Relaxed structures from a DFT study of an O vacancy near the interface of amorphous La2O3 on amorphous SiO2

They can include metastable forms and reference structures, such as a clean host or a free molecule. Learned potentials proposed many of the starting structures, and made any amorphous part.

A periodic cell (La36O123Si35, charge +2), relaxed in r2SCAN:
194
Lattice="11 0 0 0 11 0 0 0 26.0342" pbc="T T T"
Si 1.369 3.878 0.05
O 4.542 5.795 0.045
O 5.72 8.109 0.282
O 0.905 8.196 0.306
La 1.348 0.832 0.426
O 7.419 10.831 0.553
O 9.967 0.461 0.81
La 8.738 2.966 0.787
O 2.749 3.336 0.795
O 0.133 3.299 0.931
La 10.345 6.417 0.864
O 3.031 10.366 1.047
La 2.813 7.148 1.33
O 6.023 3.329 1.526
O 8.8 4.957 2.201
La 7.266 9.05 2.447
O 5.389 10.636 2.407
O 0.952 6.132 2.557
O 9.525 8.32 2.58
La 6.44 5.407 2.686
O 1.284 0.843 2.884
O 8.522 2.015 2.927
O 4.106 5.836 2.926
La 2.676 4.016 3.204
La 10.08 0.031 3.262
La 6.237 1.68 3.333
O 2.666 8.327 3.394
La 3.174 10.578 3.401
O 6.387 7.542 4.003
O 3.775 2.27 4.215
La 9.584 3.948 4.234
La 0.195 7.576 4.198
O 7.962 10.191 4.432
O 6.821 4.099 4.468
O 0.975 3.833 4.789
O 0.284 9.832 4.943
O 10.251 1.684 5.014
La 4.008 7.213 4.959
La 1.477 1.639 5.49
O 3.576 5.029 5.628
O 6.268 1.471 5.657
O 9.872 5.864 5.654
La 7.479 8.409 6.006
O 3.061 10.631 5.956
La 8.419 0.987 6.225
La 5.286 3.534 6.154
O 1.771 7.405 6.157
La 1.468 5.139 6.764
O 5.317 8.137 6.857
La 1.294 9.538 7.031
O 8.746 3.025 7.54
O 7.342 10.321 7.496
O 1.568 2.676 7.61
La 4.878 10.53 7.564
La 8.838 5.584 7.848
O 10.474 0.147 7.929
O 8.823 7.919 7.966
O 6.285 4.951 8.051
O 5.054 1.941 8.257
O 10.974 5.139 8.63
O 2.828 9.939 8.738
O 2.972 5.216 8.862
La 10.578 2.533 8.986
La 4.888 6.736 9.001
La 8.949 9.952 9.097
La 7.021 2.926 9.229
La 3.196 2.774 9.334
O 5.364 9.119 9.812
O 8.738 1.281 10.082
O 8.566 4.505 10.124
La 1.306 5.686 10.465
O 1.162 3.405 10.664
La 3.235 9.836 10.903
O 2.824 1.135 11.016
O 3.179 7.255 11.038
O 6.149 6.532 11.112
O 4.114 3.826 11.533
O 6.57 2.584 11.579
O 8.823 9.628 11.563
La 6.566 8.739 11.686
La 8.025 5.245 12.119
La 8.466 1.143 12.292
O 5.3 10.675 12.327
Si 5.365 3.253 12.418
La 2.039 2.479 12.6
O 10.65 6.362 12.561
La 4.219 6.132 12.763
O 1.479 9.588 12.944
O 10.952 1.45 12.992
O 1.863 5.028 13.076
O 5.934 4.524 13.235
La 10.133 8.75 13.239
O 8.79 3.288 13.319
O 4.666 2.115 13.389
O 8.137 7.479 13.5
Si 4.896 0.511 13.63
Si 0.535 5.667 13.743
O 5.62 7.778 13.853
O 3.402 0.084 14.124
O 9.47 10.78 14.222
Si 2.089 10.142 14.328
Si 10.639 0.864 14.48
O 10.667 4.609 14.615
O 6.126 0.4 14.694
Si 7.012 7.719 14.668
Si 9.445 3.53 14.769
O 0.954 6.886 14.806
O 0.982 0.11 15.076
O 2.569 8.878 15.237
O 10.087 2.143 15.359
O 3.501 6.298 15.37
O 7.335 9.15 15.381
O 8.268 4.148 15.714
Si 2.248 7.362 15.678
O 7.213 6.594 15.808
Si 6.697 10.523 15.945
O 5.591 4.656 16.217
Si 7.165 5.106 16.424
Si 4.186 5.356 16.585
O 7.812 0.358 16.758
O 3.035 4.274 16.93
O 5.428 10.215 16.894
O 2.071 7.365 17.283
O 0.93 2.857 17.75
O 4.426 6.38 17.814
O 7.546 5.14 18.005
Si 8.262 1.131 18.102
O 9.869 1.31 18.166
O 7.539 2.575 18.209
Si 2.348 3.494 18.177
Si 3.297 7.417 18.372
Si 5.171 9.86 18.448
O 3.9 8.885 18.518
O 3.394 2.341 18.598
Si 10.725 2.537 18.794
O 9.727 3.816 18.944
Si 8.105 3.925 18.922
O 6.523 9.149 19.037
O 4.822 0.208 19.271
O 7.826 0.349 19.434
O 1.961 4.491 19.4
Si 3.748 1.293 19.779
O 2.796 6.919 19.796
Si 7.589 9.881 20.026
O 0.352 2.168 20.248
O 9.04 9.181 20.23
O 2.41 0.523 20.264
O 7.57 4.058 20.439
Si 2.501 5.513 20.526
O 4.38 2.174 20.991
Si 1.085 0.984 21.09
O 3.865 4.842 21.076
O 0.344 8.193 21.184
O 0.022 10.783 21.18
Si 10.252 9.377 21.315
O 6.801 10.036 21.421
O 1.489 5.907 21.737
Si 4.376 3.535 21.859
Si 7.421 3.816 22.02
Si 1.343 7.463 22.233
O 2.88 8.056 22.242
O 5.846 3.833 22.435
O 1.625 1.505 22.526
O 8.007 2.37 22.494
O 8.11 5.014 22.84
O 9.539 9.337 22.757
Si 6.31 10.048 22.921
O 3.45 3.341 23.181
O 4.754 9.666 23.163
Si 3.872 8.327 23.468
O 6.398 0.523 23.584
O 0.811 7.753 23.732
Si 2.44 2.168 23.756
O 4.921 7.16 23.842
O 7.176 9.002 23.799
Si 7.573 1.632 23.88
Si 8.762 8.675 23.979
O 8.994 7.099 24.127
Si 8.3 5.638 24.315
O 8.833 0.84 24.541
O 1.335 2.938 24.689
O 0.971 10.333 24.712
O 3.379 1.318 24.769
O 3.023 8.617 24.835
Si 1.318 8.81 24.915
O 7.005 2.666 24.957
O 6.861 5.905 25.067
O 9.214 4.826 25.323
Si 5.534 6.828 25.334
O 9.219 9.313 25.392
La 4.872 3.535 25.61
O 1.385 5.457 25.904
Si 8.857 10.839 25.86
La 4.92 10.466 26.024

A periodic cell (La36O123Si35), relaxed in r2SCAN:
194
Lattice="11 0 0 0 11 0 0 0 26.0342" pbc="T T T"
La 4.881 10.467 0.01
Si 1.326 3.893 0.082
O 5.677 8.105 0.244
O 0.886 8.214 0.292
La 1.298 0.837 0.444
O 7.37 10.837 0.528
O 9.924 0.452 0.807
La 8.688 2.991 0.809
O 2.706 3.357 0.828
O 0.087 3.27 0.921
La 10.291 6.474 0.932
O 2.989 10.38 1.032
La 2.766 7.115 1.358
O 6.01 3.321 1.568
O 8.762 4.997 2.204
O 5.357 10.631 2.389
La 7.227 9.053 2.452
O 0.866 6.148 2.598
O 9.507 8.379 2.614
La 6.44 5.384 2.797
O 1.228 0.828 2.858
O 8.523 2.038 2.889
O 4.097 5.848 2.889
La 10.024 0.036 3.28
La 2.746 3.963 3.279
La 6.262 1.616 3.442
O 2.612 8.329 3.382
La 3.143 10.613 3.409
O 6.368 7.544 3.996
O 3.806 2.154 4.132
La 9.657 3.975 4.229
La 0.218 7.629 4.285
O 7.86 10.322 4.341
O 6.867 4.047 4.526
O 1.026 3.76 4.804
O 10.199 1.724 4.992
La 3.978 7.269 4.976
O 0.259 9.891 5.043
La 1.382 1.573 5.563
O 3.628 5.019 5.565
O 9.969 5.838 5.643
O 6.206 1.435 5.768
O 3.138 10.498 5.872
La 7.412 8.485 6.037
O 1.803 7.441 6.171
La 8.443 1.035 6.322
La 5.338 3.587 6.271
La 1.524 5.119 6.796
O 5.275 8.169 6.837
La 1.372 9.601 7.135
O 8.71 3.062 7.544
O 7.389 10.352 7.538
La 4.928 10.664 7.504
O 1.579 2.682 7.571
O 10.502 0.247 7.783
O 8.715 7.912 7.842
La 8.885 5.617 7.876
O 6.352 4.989 8.024
O 5.091 2.064 8.285
O 10.994 5.011 8.596
O 2.884 10.768 8.692
O 2.985 5.247 8.791
La 10.588 2.588 9.001
La 4.88 6.703 9.015
La 9.136 9.888 9.093
La 7.041 2.961 9.297
La 3.105 2.426 9.386
O 5.128 9.093 9.765
O 8.811 1.315 10.034
O 8.576 4.518 10.16
La 1.365 5.726 10.428
O 1.177 3.362 10.693
La 3.014 9.813 10.803
O 6.185 6.536 11.103
O 3.264 7.143 11.05
O 2.78 1.068 11.244
O 8.598 9.771 11.447
O 4.156 3.726 11.487
O 6.534 2.349 11.585
La 6.433 8.793 11.635
La 8.092 5.329 12.139
La 8.537 1.117 12.241
Si 5.379 3.136 12.393
O 4.991 10.51 12.404
La 2.001 2.526 12.684
O 10.616 6.241 12.674
La 4.292 6.06 12.752
La 10.254 8.722 12.804
O 10.985 1.371 13.026
O 1.567 9.578 13.038
O 1.924 5.041 13.101
O 6.006 4.414 13.161
O 8.861 3.321 13.274
O 4.641 2.063 13.419
O 8.193 7.625 13.402
Si 4.796 0.449 13.677
Si 0.574 5.593 13.806
O 5.682 7.71 13.862
O 9.506 10.615 14.112
O 3.378 0.124 14.406
Si 10.616 0.723 14.474
Si 2.095 10.121 14.452
O 6.139 0.319 14.621
Si 7.107 7.736 14.613
Si 9.499 3.445 14.739
O 10.819 4.423 14.665
O 0.981 6.79 14.888
O 0.932 0.035 15.18
O 9.994 1.999 15.328
O 2.572 8.837 15.344
O 3.552 6.281 15.395
O 7.319 9.102 15.473
O 8.346 4.078 15.716
O 7.397 6.538 15.675
Si 2.267 7.307 15.718
Si 6.706 10.516 15.917
O 5.675 4.684 16.188
Si 7.266 5.096 16.365
Si 4.263 5.351 16.585
O 7.824 0.386 16.707
O 3.135 4.244 16.948
O 5.442 10.295 16.907
O 2.109 7.269 17.332
O 0.971 2.857 17.734
O 4.502 6.36 17.833
Si 8.28 1.148 18.049
O 7.617 5.162 17.962
O 9.89 1.318 18.15
O 7.57 2.597 18.185
Si 2.383 3.503 18.177
Si 3.357 7.387 18.378
Si 5.179 9.873 18.435
O 3.925 8.874 18.48
O 3.398 2.348 18.662
Si 10.757 2.54 18.768
O 9.77 3.825 18.921
Si 8.148 3.945 18.891
O 6.524 9.157 19.037
O 4.809 0.191 19.301
O 7.827 0.365 19.378
O 1.96 4.534 19.363
Si 3.747 1.277 19.819
O 2.889 6.921 19.826
Si 7.587 9.915 20.007
O 0.376 2.176 20.229
O 9.035 9.215 20.224
O 2.408 0.507 20.298
O 7.619 4.077 20.414
Si 2.509 5.519 20.518
O 4.387 2.136 21.041
Si 1.084 1.002 21.106
O 3.839 4.795 21.074
O 0.322 8.214 21.174
O 0.01 10.811 21.2
Si 10.237 9.405 21.32
O 6.808 10.105 21.402
O 1.48 5.931 21.71
Si 4.383 3.518 21.878
Si 7.441 3.827 21.994
Si 1.326 7.484 22.221
O 2.849 8.098 22.215
O 5.863 3.858 22.383
O 1.618 1.552 22.532
O 8.004 2.375 22.477
O 8.13 5.01 22.833
O 9.517 9.362 22.754
Si 6.282 10.098 22.894
O 4.725 9.705 23.096
O 3.476 3.344 23.211
Si 3.849 8.37 23.436
O 6.358 0.569 23.562
O 0.797 7.76 23.719
Si 2.432 2.195 23.782
O 4.9 7.202 23.79
O 7.142 9.047 23.769
Si 7.548 1.658 23.873
Si 8.72 8.698 23.964
O 8.937 7.122 24.076
Si 8.27 5.656 24.31
O 8.795 0.842 24.527
O 1.329 2.981 24.694
O 0.933 10.344 24.687
O 3.35 1.326 24.791
O 3.005 8.655 24.802
O 6.983 2.702 24.937
Si 1.299 8.827 24.905
O 6.807 5.91 25.015
O 9.18 4.881 25.343
Si 5.481 6.832 25.291
O 9.174 9.317 25.384
La 4.846 3.53 25.698
O 1.319 5.471 25.947
Si 8.814 10.847 25.855
O 4.46 5.801 25.99

A periodic cell (La36O123Si35, charge +1, net moment 1 μB), relaxed in r2SCAN:
194
Lattice="11 0 0 0 11 0 0 0 26.0342" pbc="T T T"
O 4.506 5.793 0
La 4.909 10.46 0.001
Si 1.35 3.883 0.074
O 5.709 8.101 0.266
O 0.905 8.201 0.303
La 1.331 0.832 0.44
O 7.403 10.832 0.544
O 9.956 0.452 0.807
La 8.717 2.972 0.79
O 2.732 3.345 0.817
O 0.114 3.284 0.937
La 10.321 6.444 0.893
O 3.02 10.376 1.04
La 2.792 7.111 1.349
O 6.024 3.313 1.554
O 8.785 4.981 2.19
La 7.252 9.041 2.449
O 5.385 10.62 2.399
O 0.902 6.13 2.58
O 9.528 8.355 2.608
La 6.456 5.38 2.754
O 1.268 0.834 2.881
O 8.542 2.029 2.897
O 4.113 5.832 2.912
La 2.742 3.959 3.249
La 10.056 0.026 3.271
La 6.27 1.627 3.396
O 2.643 8.315 3.394
La 3.171 10.592 3.406
O 6.39 7.535 4.007
O 3.84 2.195 4.156
La 9.663 3.953 4.2
La 0.22 7.601 4.24
O 7.906 10.272 4.378
O 6.874 4.062 4.51
O 1.03 3.767 4.797
O 10.225 1.704 5.001
La 4.004 7.226 4.967
O 0.271 9.863 5.002
La 1.423 1.577 5.544
O 3.614 5.007 5.597
O 9.976 5.818 5.646
O 6.24 1.437 5.73
O 3.088 10.585 5.899
La 7.44 8.467 6.028
La 5.33 3.549 6.216
O 1.808 7.406 6.176
La 8.443 1.017 6.285
La 1.498 5.112 6.771
O 5.294 8.165 6.848
La 1.338 9.542 7.09
O 7.382 10.344 7.54
La 4.9 10.613 7.532
O 1.59 2.676 7.601
O 8.736 3.041 7.558
O 10.492 0.214 7.84
La 8.865 5.588 7.837
O 8.77 7.909 7.879
O 6.324 4.967 8.036
O 5.079 2.01 8.282
O 10.985 5.071 8.608
O 2.856 10.312 8.686
O 2.985 5.201 8.85
La 10.601 2.563 9.002
La 4.898 6.724 9.021
La 9.074 9.916 9.091
La 7.046 2.946 9.275
La 3.175 2.705 9.376
O 5.246 9.092 9.803
O 8.804 1.308 10.07
O 8.56 4.544 10.143
La 1.313 5.733 10.451
O 1.163 3.418 10.694
La 3.106 9.83 10.853
O 3.22 7.201 11.036
O 2.796 1.138 11.1
O 6.168 6.54 11.114
O 4.157 3.791 11.522
O 8.681 9.731 11.492
O 6.565 2.46 11.597
La 6.485 8.784 11.675
La 8.065 5.3 12.142
La 8.522 1.133 12.275
Si 5.388 3.197 12.42
O 5.081 10.581 12.378
La 2.022 2.505 12.644
O 10.632 6.271 12.627
La 4.263 6.1 12.758
La 10.23 8.74 12.933
O 10.984 1.388 13.019
O 1.558 9.613 13.017
O 1.909 5.035 13.092
O 5.986 4.471 13.212
O 8.854 3.316 13.288
O 4.657 2.092 13.41
O 8.191 7.585 13.445
Si 4.84 0.483 13.672
Si 0.567 5.617 13.786
O 5.672 7.732 13.865
O 9.517 10.654 14.159
O 3.4 0.132 14.341
Si 2.11 10.143 14.43
Si 10.637 0.767 14.487
O 6.16 0.355 14.639
Si 7.086 7.733 14.643
O 10.775 4.493 14.662
Si 9.489 3.477 14.756
O 0.978 6.838 14.843
O 0.963 0.07 15.165
O 10.028 2.045 15.338
O 2.584 8.854 15.309
O 3.536 6.286 15.383
O 7.325 9.123 15.452
O 8.32 4.098 15.715
O 7.346 6.556 15.726
Si 2.265 7.328 15.703
Si 6.713 10.528 15.932
O 5.65 4.675 16.199
Si 7.235 5.098 16.39
Si 4.239 5.353 16.585
O 7.833 0.382 16.727
O 3.103 4.253 16.939
O 5.44 10.291 16.901
O 2.097 7.301 17.312
O 0.959 2.863 17.744
O 4.478 6.369 17.823
O 7.595 5.152 17.98
Si 8.281 1.143 18.076
O 9.89 1.318 18.164
O 7.564 2.589 18.199
Si 2.376 3.501 18.179
Si 3.339 7.4 18.373
Si 5.18 9.875 18.436
O 3.921 8.882 18.479
O 3.4 2.344 18.64
Si 10.751 2.544 18.785
O 9.757 3.824 18.938
Si 8.135 3.938 18.908
O 6.528 9.157 19.027
O 4.817 0.197 19.297
O 7.832 0.357 19.403
O 1.971 4.523 19.377
Si 3.749 1.283 19.808
O 2.865 6.927 19.815
Si 7.593 9.897 20.011
O 0.374 2.179 20.243
O 9.043 9.198 20.226
O 2.41 0.513 20.288
O 7.598 4.07 20.426
Si 2.517 5.522 20.522
O 4.383 2.152 21.026
Si 1.087 0.996 21.104
O 3.859 4.818 21.079
O 0.342 8.21 21.18
O 0.014 10.804 21.193
Si 10.249 9.394 21.317
O 6.808 10.062 21.407
O 1.491 5.924 21.72
Si 4.382 3.526 21.875
Si 7.435 3.822 22.006
Si 1.342 7.477 22.228
O 2.872 8.079 22.232
O 5.86 3.842 22.412
O 1.624 1.53 22.536
O 8.015 2.375 22.485
O 8.123 5.014 22.834
O 9.533 9.347 22.755
Si 6.303 10.069 22.904
O 4.747 9.684 23.134
O 3.465 3.346 23.203
Si 3.869 8.346 23.456
O 6.388 0.544 23.566
O 0.812 7.756 23.728
Si 2.44 2.183 23.775
O 4.919 7.179 23.818
O 7.165 9.022 23.783
Si 7.568 1.643 23.873
Si 8.747 8.684 23.972
O 8.973 7.108 24.106
Si 8.292 5.644 24.312
O 8.82 0.84 24.535
O 1.334 2.956 24.701
O 0.962 10.335 24.705
O 3.371 1.324 24.784
O 3.023 8.631 24.823
O 6.998 2.68 24.944
Si 1.318 8.815 24.915
O 6.842 5.902 25.044
O 9.207 4.847 25.327
Si 5.515 6.824 25.315
O 9.203 9.312 25.388
La 4.867 3.525 25.661
O 1.355 5.461 25.929
Si 8.844 10.84 25.858

A periodic cell (La36O123Si35, charge -1, net moment 1 μB), relaxed in r2SCAN:
194
Lattice="11 0 0 0 11 0 0 0 26.0342" pbc="T T T"
O 4.56 5.714 0.044
Si 1.351 3.917 0.051
La 4.899 10.505 0.07
O 5.752 8.027 0.347
O 0.919 8.2 0.324
La 1.393 0.864 0.477
O 7.458 10.821 0.595
O 10.007 0.46 0.793
La 8.723 3.013 0.822
O 2.706 3.352 0.806
O 0.115 3.334 0.921
La 10.356 6.438 0.943
O 2.991 10.295 1.082
La 2.843 7.129 1.353
O 6.244 3.411 1.541
O 8.832 4.99 2.251
La 7.262 9.007 2.434
O 5.402 10.492 2.496
O 0.971 6.132 2.595
O 9.565 8.31 2.595
La 6.467 5.417 2.736
O 1.301 0.89 2.904
O 8.54 1.999 2.905
O 4.109 5.807 2.927
La 2.67 3.974 3.242
La 10.067 0.026 3.264
La 6.235 1.63 3.272
O 2.659 8.306 3.41
La 3.172 10.569 3.435
O 6.383 7.535 4.017
O 3.89 2.302 4.191
La 9.563 3.932 4.303
La 0.229 7.595 4.252
O 7.982 10.22 4.393
O 6.894 4.098 4.509
O 0.984 3.753 4.81
O 10.209 1.662 5.008
La 4.001 7.206 4.98
O 0.333 9.866 4.95
O 6.249 1.418 5.632
La 1.4 1.566 5.554
O 3.579 5.012 5.619
O 10.005 5.805 5.686
O 3.076 10.609 5.913
La 7.417 8.488 6.004
La 5.292 3.496 6.125
O 1.8 7.409 6.178
La 8.405 0.989 6.269
La 1.462 5.116 6.763
O 5.255 8.15 6.866
La 1.292 9.535 7.103
O 8.721 3.075 7.476
O 1.574 2.683 7.602
O 7.338 10.342 7.564
La 4.862 10.581 7.553
O 8.9 7.984 7.681
O 10.485 0.201 7.806
La 8.875 5.666 7.888
O 6.312 4.992 8.057
O 5.039 2.012 8.222
O 10.968 5.059 8.603
O 2.819 10.295 8.68
O 2.944 5.212 8.864
La 10.564 2.593 8.975
La 4.85 6.702 8.997
La 9.082 9.886 9.082
La 7.025 2.952 9.199
La 3.155 2.734 9.358
O 5.191 9.084 9.791
O 8.794 1.328 9.998
O 8.588 4.447 10.12
La 1.248 5.767 10.464
O 1.135 3.429 10.694
La 3.042 9.809 10.842
O 2.79 1.14 11.076
O 6.107 6.516 11.103
O 3.171 7.193 11.065
O 6.525 2.427 11.534
O 4.141 3.788 11.517
O 8.57 9.871 11.489
La 6.466 8.778 11.634
La 8.092 5.35 12.055
La 8.524 1.174 12.207
Si 5.387 3.184 12.388
O 5.028 10.536 12.397
La 2.013 2.506 12.618
La 4.264 6.081 12.736
O 10.641 6.243 12.693
La 10.191 8.727 12.784
O 10.982 1.394 13.009
O 1.522 9.604 13.024
O 6.004 4.448 13.179
O 1.921 5.014 13.15
O 8.867 3.378 13.265
O 4.655 2.08 13.389
O 8.184 7.611 13.433
Si 4.798 0.47 13.665
Si 0.578 5.597 13.841
O 5.666 7.718 13.866
O 9.487 10.645 14.104
O 3.345 0.157 14.338
Si 2.064 10.149 14.429
Si 10.598 0.751 14.456
Si 7.084 7.735 14.627
O 6.096 0.34 14.663
Si 9.48 3.481 14.74
O 10.79 4.468 14.723
O 0.988 6.809 14.908
O 0.915 0.066 15.171
O 9.974 2.025 15.309
O 2.566 8.874 15.324
O 3.556 6.32 15.41
O 7.301 9.114 15.468
O 8.312 4.082 15.723
O 7.361 6.557 15.716
Si 2.271 7.346 15.723
Si 6.681 10.515 15.932
O 5.651 4.689 16.206
Si 7.241 5.102 16.378
Si 4.251 5.381 16.597
O 7.8 0.38 16.725
O 5.428 10.267 16.93
O 3.113 4.287 16.964
O 2.116 7.328 17.338
O 0.973 2.876 17.724
O 4.496 6.385 17.848
O 7.591 5.153 17.977
Si 8.279 1.142 18.058
O 9.889 1.327 18.115
O 7.558 2.584 18.204
Si 2.384 3.512 18.184
Si 3.35 7.406 18.402
O 3.929 8.885 18.549
Si 5.189 9.875 18.47
O 3.408 2.347 18.629
Si 10.75 2.548 18.742
O 9.762 3.831 18.893
Si 8.139 3.938 18.897
O 6.537 9.164 19.066
O 4.83 0.21 19.312
O 7.87 0.352 19.397
O 1.973 4.507 19.405
Si 3.756 1.297 19.809
O 2.857 6.914 19.831
Si 7.612 9.909 20.037
O 0.357 2.175 20.202
O 9.053 9.189 20.246
O 2.412 0.529 20.277
O 7.637 4.064 20.426
Si 2.514 5.515 20.548
O 4.387 2.168 21.019
Si 1.079 1.012 21.081
O 3.864 4.825 21.099
O 0.363 8.217 21.202
O 0.021 10.807 21.167
Si 10.264 9.397 21.334
O 6.837 10.108 21.43
O 1.482 5.92 21.737
Si 4.398 3.53 21.891
Si 7.466 3.797 22.009
Si 1.354 7.476 22.261
O 2.896 8.041 22.262
O 5.887 3.839 22.385
O 1.59 1.583 22.499
O 8.027 2.333 22.46
O 8.172 4.972 22.839
O 9.551 9.386 22.769
Si 6.308 10.084 22.927
O 4.758 9.665 23.11
O 3.482 3.334 23.207
Si 3.887 8.338 23.493
O 6.376 0.559 23.588
O 0.814 7.774 23.747
Si 2.413 2.198 23.762
O 7.183 9.039 23.79
Si 7.594 1.631 23.877
O 4.926 7.175 23.884
O 8.991 7.114 24.016
Si 8.764 8.691 23.974
Si 8.329 5.651 24.304
O 8.825 0.788 24.52
O 3.298 1.282 24.74
O 1.32 3 24.67
O 0.954 10.348 24.73
O 3.021 8.646 24.834
O 7.076 2.712 24.918
Si 1.322 8.833 24.945
O 6.892 5.922 25.025
O 9.256 4.891 25.333
Si 5.542 6.771 25.37
O 9.217 9.291 25.401
La 4.888 3.351 25.751
O 1.381 5.495 25.912
Si 8.88 10.831 25.876

A periodic cell (La36O123Si35, net moment 2 μB), relaxed in r2SCAN:
194
Lattice="11 0 0 0 11 0 0 0 26.0342" pbc="T T T"
O 4.525 5.784 0.003
La 4.882 10.457 0.03
Si 1.354 3.888 0.077
O 5.719 8.1 0.259
O 0.913 8.2 0.328
La 1.32 0.85 0.462
O 7.391 10.844 0.54
O 9.95 0.446 0.803
La 8.71 2.981 0.796
O 2.731 3.342 0.821
O 0.114 3.28 0.924
La 10.312 6.446 0.933
O 2.998 10.405 1.061
La 2.788 7.064 1.385
O 6.067 3.282 1.532
O 8.777 4.978 2.202
La 7.238 9.01 2.416
O 5.37 10.578 2.398
O 0.886 6.124 2.607
O 9.513 8.325 2.61
La 6.445 5.345 2.764
O 1.267 0.87 2.895
O 8.564 2.027 2.868
O 4.091 5.764 2.915
La 10.041 0.019 3.276
La 2.726 3.864 3.293
La 6.303 1.565 3.41
O 2.67 8.298 3.402
La 3.143 10.602 3.448
O 6.38 7.511 3.968
O 3.953 2.157 4.088
La 9.626 3.924 4.25
La 0.202 7.584 4.277
O 7.876 10.295 4.329
O 6.908 4.046 4.515
O 1.013 3.673 4.836
O 10.154 1.658 5.01
La 3.997 7.18 4.971
O 0.295 9.862 4.973
O 3.6 4.944 5.593
O 6.264 1.425 5.744
La 1.308 1.501 5.673
O 10.039 5.763 5.661
O 3.035 10.615 5.932
La 7.429 8.512 5.982
La 5.347 3.525 6.211
O 1.815 7.372 6.161
La 8.441 1.016 6.375
La 1.473 5.081 6.772
O 5.277 8.166 6.814
La 1.285 9.476 7.127
O 8.739 3.098 7.506
O 9.022 8.017 7.574
O 7.352 10.305 7.581
La 4.863 10.571 7.57
O 1.538 2.69 7.658
O 10.51 0.209 7.788
La 8.883 5.675 7.878
O 6.326 4.992 8.036
O 5.038 2.01 8.264
O 10.976 5.12 8.617
O 2.824 10.195 8.687
O 2.957 5.214 8.859
La 4.852 6.718 9.03
La 10.55 2.647 9.069
La 9.094 9.861 9.082
La 7.03 2.956 9.244
La 3.162 2.755 9.391
O 5.224 9.067 9.777
O 8.767 1.32 9.989
O 8.629 4.433 10.116
La 1.268 5.785 10.485
O 1.152 3.462 10.719
La 3.086 9.814 10.873
O 2.784 1.145 11.078
O 6.071 6.483 11.11
O 3.173 7.209 11.053
O 4.142 3.796 11.54
O 8.613 9.892 11.492
O 6.546 2.476 11.559
La 6.522 8.749 11.62
La 8.095 5.357 12.058
La 8.511 1.163 12.228
Si 5.393 3.208 12.416
O 5.12 10.577 12.351
La 2.03 2.506 12.648
O 10.666 6.25 12.667
La 4.269 6.098 12.762
La 10.197 8.729 12.777
O 10.98 1.401 12.98
O 1.548 9.592 13.008
O 1.934 5.018 13.149
O 5.996 4.473 13.213
O 8.871 3.378 13.255
O 4.673 2.083 13.399
O 8.195 7.608 13.444
Si 4.854 0.471 13.643
Si 0.588 5.602 13.832
O 5.679 7.747 13.854
O 9.529 10.631 14.111
O 3.404 0.112 14.294
Si 10.626 0.758 14.437
Si 2.097 10.143 14.41
O 6.151 0.349 14.643
Si 7.091 7.743 14.632
Si 9.485 3.483 14.731
O 10.791 4.476 14.705
O 0.993 6.814 14.898
O 0.972 0.106 15.13
O 9.99 2.027 15.291
O 2.566 8.874 15.326
O 3.563 6.322 15.415
O 7.319 9.116 15.477
O 8.317 4.083 15.712
O 7.346 6.555 15.711
Si 2.273 7.346 15.725
Si 6.705 10.525 15.93
O 5.653 4.68 16.218
Si 7.244 5.099 16.375
Si 4.253 5.374 16.602
O 7.821 0.381 16.735
O 5.431 10.292 16.906
O 3.108 4.28 16.955
O 2.115 7.325 17.339
O 0.972 2.87 17.747
O 4.492 6.375 17.857
O 7.612 5.161 17.969
Si 8.287 1.15 18.069
O 9.897 1.327 18.148
O 7.571 2.595 18.199
Si 2.384 3.517 18.185
Si 3.353 7.409 18.398
Si 5.191 9.886 18.443
O 3.938 8.889 18.522
O 3.412 2.361 18.643
Si 10.758 2.547 18.777
O 9.768 3.829 18.933
Si 8.146 3.947 18.897
O 6.546 9.176 19.027
O 4.833 0.214 19.299
O 7.857 0.373 19.411
O 1.971 4.526 19.394
Si 3.763 1.298 19.807
O 2.864 6.933 19.836
Si 7.604 9.915 20.017
O 0.375 2.176 20.238
O 9.05 9.208 20.239
O 2.424 0.525 20.285
O 7.615 4.081 20.419
Si 2.515 5.527 20.538
O 4.396 2.163 21.027
Si 1.099 1.003 21.102
O 3.86 4.825 21.092
O 0.334 8.206 21.204
O 0.036 10.802 21.194
Si 10.255 9.402 21.331
O 6.808 10.079 21.406
O 1.491 5.925 21.738
Si 4.395 3.534 21.881
Si 7.451 3.822 21.998
O 2.864 8.086 22.246
Si 1.338 7.478 22.252
O 5.876 3.857 22.399
O 1.634 1.541 22.532
O 8.018 2.367 22.468
O 8.15 5.004 22.831
O 9.537 9.379 22.768
Si 6.298 10.081 22.904
O 4.743 9.688 23.124
O 3.484 3.344 23.209
Si 3.866 8.356 23.466
O 6.38 0.556 23.561
Si 2.448 2.188 23.78
O 4.91 7.182 23.821
O 0.815 7.756 23.753
O 7.162 9.03 23.774
Si 7.569 1.647 23.864
Si 8.743 8.694 23.969
O 8.974 7.119 24.065
Si 8.305 5.653 24.303
O 8.813 0.832 24.526
O 1.343 2.974 24.693
O 0.956 10.335 24.722
O 3.369 1.322 24.788
O 3.028 8.647 24.837
O 7.008 2.7 24.92
Si 1.321 8.819 24.943
O 6.851 5.915 25.02
O 9.218 4.874 25.331
Si 5.52 6.822 25.312
O 9.184 9.308 25.396
La 4.874 3.509 25.685
O 1.36 5.467 25.942
Si 8.832 10.843 25.859
